{"compound": "Si", "system": "C at a substitutional site complexed with F at an interstitial site, charge 0, spin 1/2, about Cs symmetry, nucleus: Si with 4 Si at 2.35 to 2.39 Å, 5.14 Å from the atom with the most spin", "method": "HSE06", "remark": "this charge is never the stable one; probably depends on the cell's size; the isotropic part lacks core polarization", "²⁹Si A-tensor principal component of least magnitude [MHz]": -48.1, "²⁹Si A-tensor principal component of second-largest magnitude [MHz]": -48.4, "silicon-29 hyperfine interaction along the principal axis of strongest coupling [MHz]": -53.6}
{"compound": "4H-SiC", "space_group": "P63mc", "system": "Mg on Si's site next to a vacancy of Si, 4H polytype, charge +1, spin 3/2, on the quasi-cubic site of Si and the quasi-cubic site of Si, about C1 symmetry, nucleus: Si with 4 C at 1.83 to 1.90 Å, 1.83 Å from the atom with the most spin", "method": "HSE06", "remark": "a state with opposed spins is lower; the ground state is unsure; the isotropic part lacks core polarization", "²⁹Si A-tensor principal component of least magnitude [MHz]": 10.7, "²⁹Si A-tensor principal component of second-largest magnitude [MHz]": 11.0, "silicon-29 hyperfine interaction along the principal axis of strongest coupling [MHz]": 11.6}